Calculated properties

* 4H-SiC, defect pair of a substitutional Cl impurity at the C site and a substitutional N impurity at the C site (ClC–NC), in its lowest form at each charge: HSE06 hybrid DFT (remark: not checked against measurements) P_min (q = +2, EF at VBM), lowest principal value of the elastic dipole tensor Pij (P > 0 for expansion) 3.8 eV, middle of the three eigenvalues of the elastic dipole P, charge state q = +2, Fermi level pinned at the VBM, P > 0 for expansion 12.7 eV, P1 in the +2 charge state for EF = Ev (elastic dipole principal values ordered P1 ≥ P2 ≥ P3, positive for dilatation of the crystal) 33.6 eV